[optB88-vdW//rev-vdW-DF2] reaction IrCp(CO)2* + O* → IrCp(CO)* + CO2* on Ir(111) precovered with 7.4 O per nm², A = 1.61 nm² (remark: the same calculation in rev-vdW-DF2 missed its lab check on clean surfaces' barriers; the barrier may be far too high, as the path may not begin at the reactant's lowest pose): E_TS − E_IS, with the reactants adsorbed separately as the initial state = 1.07 eV
[rev-vdW-DF2] the reaction Rh(EtCp)(chd)* + O* → Rh(cyclo[CH2CHCHCHCHCH])(EtCp)* + OH* on Rh(111) precovered with 7.6 O per nm², 1.57 nm² cell, chd: 1,3-cyclohexadiene (remark: this method missed its lab check on clean surfaces' barriers; the layer rearranges into a lower form than its reference; includes a transfer of charge that depends on the cell, and is probably overstated; the layer has a lower arrangement that the search missed; the search may have missed a lower arrangement of the layer): E_TS − E_IS, with the reactants adsorbed separately as the initial state = 0.63 eV
[rev-vdW-DF2] HCl* + O* → OH* + Cl* on the aluminum-terminated (10-11) surface of Ni2Al3 (remark: this method missed its lab check; the top lies below the separated reactants or products): E_TS − E_IS, with the reactants adsorbed separately as the initial state = -0.03 eV
[rev-vdW-DF2] reaction Ru(CH2CHCH2)2(cod)* + O* → Ru(cyclo[CCH2CH2CHCHCH2CH2CH])(CH2CHCH2)2* + OH* on Ru(0001) precovered with 7.5 O per nm², 1.59 nm² cell, cod: 1,5-cyclooctadiene (remark: this method missed its lab check on clean surfaces' barriers; the barrier may be too high, as the path starts above the reactants' lowest state): E_TS − E_IS, with the reactants adsorbed separately as the initial state = 1.93 eV
[r²SCAN+rVV10//rev-vdW-DF2] Langmuir–Hinshelwood step CH3CH2OH* + I* → CH3CH2O* + HI* on the (110) surface of Mo precovered with 5.3 I per nm², A = 1.12 nm² (remark: the same calculation in rev-vdW-DF2 missed its lab check on clean surfaces' barriers; the layer rearranges into a higher form than its reference, and a lower one may exist): E_TS − E_IS, with the reactants adsorbed separately as the initial state = 1.71 eV, activation barrier for the back reaction starting from separately adsorbed products = 0.82 eV, ΔE_a,app (covered − clean), with gas-phase reference states = 1.42 eV
[rev-vdW-DF2] Al(N(CH3)2)2* + CuCl* → Al(N(CH3)2)2Cl* + Cu* over the η2-CuAl(001) surface terminated by Al and Cu (cell axes b < c < a) (remark: this method missed its lab check): E_TS − E_IS, with the reactants adsorbed separately as the initial state = 1.06 eV
[r²SCAN+rVV10//rev-vdW-DF2] elementary step HfNI3* + H* → HfNI2* + HI* on Hf/N-terminated HfN(100) (remark: the same calculation in rev-vdW-DF2 missed its lab check; freeing the products takes more than this barrier; a much lower path may exist; the path's real top is probably higher; only an estimate, as no saddle converged; a reactant or product has no intact minimum): E_TS − E_IS, with the reactants adsorbed separately as the initial state = 2.78 eV